Formula	Symmetry	Case	Method	Remark	Result
ordered In₀.₈Ga₀.₂N	I4/m	-	MACE-MPA-0 (machine-learned potential)	-	energy of formation 0.22 eV/atom
Al8Pb	I4/mmm	-	DFT-PBEsol	-	energy of formation 0.12 eV/atom
GaCo₂CuTe₄	I4̄2m	-	DFT-PBEsol	not the ground state; doubtful	density of states within about 0.2 eV of the Fermi level 0.854 states/eV per atom
MgTiCl6	P-3	-	PBEsol+DMFT	-	calculated band gap 2.34 eV
RuIr₅Ta₂Ge₄	I4/mmm	biaxial ε_∥ = +2.4%, (001) plane	DFT-PBEsol	-	volume 14.8 Å³/atom
copper metavanadate	P1̄	+2% strain along the [001] axis, no transverse cell relaxation	DFT-PBEsol	doubtful	hole mass (harmonic mean over directions) 3.674 m_e
Ti₂CuTe₄	C2/m	-	N12	-	volume 22.3 Å³/atom
alpha-KrF2	I4/mmm	at 4 GPa	HSE06+D3	-	mean electron mass 0.92 m_e
Zn3S2Se	P-4m2	-	DFT-PBEsol	-	energy of formation -0.77 eV/atom
W₅SiN₆	P3m1	-	DFT-PBEsol	without LO-TO splitting	top optical phonon 958 cm-1
Li₆Pd	R3̄m	-	PET-OMat-S (machine-learned potential)	-	bulk modulus 23 GPa
AuGeSb	F4̄3m	+3% [110] uniaxial strain	WC	-	density of states within about 0.2 eV of the Fermi level 0.289 states/eV per atom; mean Fermi velocity 7.834 10⁵ m/s
HfCuLa₃Se₇	P6₃	-	PET-OMat-S (machine-learned potential)	-	volume 26.8 Å³/atom
selenium dioxide	Pmc2₁	ε_biax = +2% in the (010) plane, all other strains zero	GAM	-	mean electron mass 1.30 m_e
ZrSc₄N	C2/c	-	MACE-MPA-0 (machine-learned potential)	without LO-TO splitting	top optical phonon 409 cm-1
V₅Si	Cmmm	-	DFT (LDA)	-	density of states within about 0.2 eV of the Fermi level 0.999 states/eV per atom